Within LDA, the (110) surface of NiFe (space group P4/nmm) (3.5 Å film) is found to have a density of states within about 0.2 eV of the Fermi energy of 1.340 states/eV per atom, a spin polarisation near the Fermi level of -75.07 % and a largest local magnetic moment (spin contribution) of 2.924 μ_B.
Within PBE, the (110) surface of Au (space group Fm-3m) (10.1 Å film) is found to have a density of states within about 0.2 eV of the Fermi energy of 0.324 states/eV per atom.
Within PBE, the intermetallic NiCu3(11-20) surface (space group R-3m, no. 166) (d_slab = 6.2 Å) (remark: doubtful: the cells may be in different spin or electronic states, so their differences needn't come from the stated change) is found to have a density of states within about 0.2 eV of the Fermi energy of 0.648 states/eV per atom.
The (101) surface of bct Sn (space group I4/mmm) (11.0 Å film) was studied in PBE+SOC (remark: doubtful), where its density of states within about 0.2 eV of the Fermi energy equals 0.607 states/eV per atom.